crystal, space group, method, remark, energy of mixing from Sn2S3Se and Sn2S3Te in the P21/m structure [meV/atom]
Sn4S6TeSe, "Pm, No. 6", LDA, doubtful: it includes the strain energy of another functional's geometry, 4.837